Crystal	Case	Method	Remark	out-of-plane polarisation at the film centre normalised to the bulk value [%]
orthorhombic (Pca2_1) Hf$_{0.5}$Zr$_{0.5}$O$_2$(001) ferroelectric capacitor with W(110) electrodes at zero bias	8 cation monolayers of ordered alloy, misfit taken up by straining the bcc W, abrupt interfaces, no domain walls, 1/2 ML of F added at the top interface (ML = one per outermost cation), upward polarization referred to cubic fluorite	r2SCAN+rVV10	not checked against measurements	110
T-phase (P4mm) PbZr$_{0.5}$Ti$_{0.5}$O$_3$ (001) layer between two grounded Pt (001) contacts	17 cation planes thick, ending in (Zr,Ti)O2, ordered alloy, fcc Pt strained to fit the film, abrupt single-domain model	r2SCAN+rVV10	not checked against measurements	97
orthorhombic (Pca2_1) ZrO$_2$(001) ferroelectric capacitor with Ir(111) electrodes at zero bias	single-domain film of 8 cation layers, sharp interfaces, fcc Ir electrodes strained to the film lattice, P relative to cubic fluorite	r2SCAN+rVV10	not checked against measurements; the electrode is strained by up to 6.2%	98
a shorted capacitor of polar (Pca21) Hf0.5Zr0.5O2 (001) between Mo(110) electrodes	8 cation planes thick, ordered alloy, bcc Mo strained to fit the film, abrupt single-domain model, polarization counted from cubic fluorite, with 1/2 H added for each outermost cation at its top interface, polarized toward the top interface	r2SCAN+rVV10	not checked against measurements	104